{"formula": "strontium copper nickel fluoride SrCuNiF6", "sg": "C2, No. 5", "case": "(100) surface plane, 5.4 Å film", "xc": "DFT-r2SCAN", "remark": "doubtful: two programs disagree under PBEsol", "magnetic moment per atom [μ_B/atom]": 0.3}
{"formula": "SrLaPt2P2", "sg": "P-3m1", "xc": "DFT-PBEsol", "mean density of states in a window of roughly ±0.2 eV centred on E_F [states/eV per atom]": 0.222, "arithmetic mean of the Voigt and Reuss shear moduli [GPa]": 45.92, "Young's modulus E in the Hill approximation [GPa]": 120.3, "stiffness matrix element C11 [GPa]": 207.7, "stiffness matrix element C12 [GPa]": 112.5, "stiffness matrix element C13 [GPa]": 56.78}
{"formula": "Zr-Cd compound ZrCd", "sg": "P4/nmm, No. 129", "case": "(100) surface plane, 9.2 Å film", "xc": "DFT-HSE06", "mean density of states in a window of roughly ±0.2 eV centred on E_F [states/eV per atom]": 0.759}
{"formula": "magnesium vanadium chloride MgV2Cl6", "sg": "C2/m, No. 12", "xc": "SCAN+rVV10", "remark": "not the ground state; doubtful", "effective mass of electrons [m_0]": 1.26}
{"formula": "strontium gold copper germanide SrAuCuGe2", "sg": "I-4m2, No. 119", "xc": "DFT-PBEsol", "mean density of states in a window of roughly ±0.4 eV centred on E_F [states/eV per atom]": 0.327}
{"formula": "manganese cobalt copper nitride MnCo2CuN", "sg": "P2/m, No. 10", "case": "chromium atom occupying a copper lattice site (Cr(Cu)), 1 in 6", "xc": "r2SCAN+rVV10", "remark": "doubtful: it includes the strain energy of another functional's geometry", "substitution energy [eV]": 1.1}
{"formula": "Sc4SiTe3", "sg": "I4/mmm, No. 139", "case": "nickel atom occupying a silicon lattice site (Ni(Si)), 1 in 4", "xc": "HISS", "mean density of states in a window of roughly ±0.4 eV centred on E_F [states/eV per atom]": 0.313}
{"formula": "Li2Ba2PSb (11-20)", "sg": "P-6m2, No. 187", "case": "9.4 Å film", "xc": "r2SCAN+D4", "remark": "doubtful: it includes the strain energy of another functional's geometry", "surface energy σ [J/m^2]": 0.7}
{"formula": "Ti-Ta-Fe compound Ti4TaFe5", "sg": "P4/mmm, No. 123", "xc": "DFT-r2SCAN", "remark": "doubtful", "stiffness matrix element C13 [GPa]": 22.17, "stiffness matrix element C33 [GPa]": 255.8, "stiffness matrix element C44 [GPa]": 84.34, "largest on-site spin moment [μB]": 1.199, "isotropic Poisson ratio (VRH)": -0.124, "polycrystalline longitudinal elastic wave velocity v_l [km s⁻¹]": 4.198}
{"formula": "Sr-La-Ga compound SrLaGa2", "sg": "P2_1/m, No. 11", "case": "(010) surface plane, 8.7 Å film", "xc": "DFT-PBEsol", "surface energy σ [J/m^2]": 0.9}
{"formula": "Mg-Fe compound MgFe2", "sg": "Fd-3m, No. 227", "case": "lead atom occupying a magnesium lattice site (Pb(Mg)), 1 in 8", "xc": "AM05", "remark": "doubtful: it includes the strain energy of another functional's geometry", "substitution energy [eV]": 0.7}
{"formula": "WMoSe3Te", "sg": "P-3m1, No. 164", "case": "bismuth atom occupying a tellurium lattice site (Bi(Te)), 1 in 8", "xc": "r2SCAN+D3(BJ)", "substitution energy [eV]": 1.6}